Q: What does PET-OMAD-S (machine-learned potential) give for the Ta-Al compound Ta$_{8}$Al (I4/mmm, No. 139)?
A: The lowest optical phonon at the zone centre (negative if imaginary) is 56.47 cm⁻¹.

Task: estimate the DFT (PBEsol) result for Rh2O3(II)-type In$_{2}$O$_{3}$ (biaxially strained by +1.5% in the (001) plane).
Answer: energy relative to the unstrained cell 4.816 meV/atom and mean in-plane stress, positive in tension 4.104 GPa

Q: What does HSE06 hybrid DFT give for the Hf-V-Mo compound Hf$_{2}$VMo$_{2}$ (R-3m, No. 166) (+2.4% [11-20] uniaxial strain)?
A: The volume is 17 Å³/atom.

Q: What does HSE06 hybrid DFT give for the barium lead fluoride BaPb$_{3}$F$_{8}$ (Pm-3m, No. 221)?
A: The density is 6.951 g/cm³, the mean distance to the nearest neighbour is 2.594 Å, the lattice constant a is 6.015 Å and the mean distance from Pb to its 8 nearest neighbours is 2.589 Å.